Calculated properties

formula & symmetry & system & functional & remark & result & lab value \\
\hline
Ba$_4$Zr$_2$HfTiO$_{12}$ & I4mm, no. 107 & O-site N (N$_{O}$) (site 5 of 5), 8.33% N & r²SCAN & doubtful & highest spin moment of any atom 0.534 μB & - \\
B19 TiPd & - & (110) facet, 9.6 Å film & optB86b-vdW & doubtful: it includes the strain energy of another functional's geometry & surface energy γ 2.08 J m⁻² & - \\
GaAl3As4 & Amm2 & - & GGA-PBEsol & - & calculated largest energy gap near the Fermi level 1.072 eV; calculated HOMO-LUMO gap 1.072 eV & Ga0.25Al0.75As (alloy, F-43m): band gap 2.0 eV (300 K, indirect, Schottky barrier photoresponse) \\
Ni$_2$GeSi & Pmc2$_1$, no. 26 & - & GGA-PBE & - & min. optical phonon freq. at Γ (imag. as negative) 121.3 1/cm & - \\
ScInN$_2$ & P4/mmm, no. 123 & (110) facet, 11.4 Å film & GGA-PBE & doubtful: it includes the strain energy of another functional's geometry & surface energy γ 0.79 J m⁻² & - \\
BiAsSeTe$_2$ & R3m, no. 160 & isolated sheet, 1 layer & HSE06@PBE & - & calculated lowest direct bandgap 1.503 eV & - \\
Ge$_4$SeS$_3$ & - & isolated sheet & optB86b-vdW & - & calculated band gap 1.20 eV & - \\
HfTiGe$_2$O$_8$ & Immm, no. 71 & - & GGA-PBE & - & ⟨ε$_∞$⟩ 5.347; isotropically averaged refractive index n(λ → ∞) 2.312 & - \\
In$_2$SeS & R3m, no. 160 & Se-site Te (Te$_{Se}$), 1 in 7 & PBE+D3(BJ) & - & lattice parameter a 3.976 Å; lattice parameter c 24.84 Å; mean distance between the dopant and its 3 nearest neighbours 2.805 Å; change in average atomic volume 1.740 % & - \\
Sn$_3$SiS$_4$Se$_4$ & - & isolated sheet & GGA-PBE & doubtful: the cell and its end members may not have kept one structure & ΔE$_{mix}$ vs. isostructural 2D SiSSe and 2D SnSSe 29.56 meV per atom & - \\
YB$_6$ (yttrium hexaboride) & Pm$\bar{3}$m, no. 221 & (111) facet, 9.3 Å film & LDA & - & mean density of states in a window of roughly ±0.2 eV centred on E$_F$ 0.079 states/eV per atom & - \\
HfTaNbC$_3$ & Imm2, no. 44 & (010) facet, 6.7 Å film & PET-OMat-S (machine-learned potential) & - & surface energy γ 1.40 J m⁻² & - \\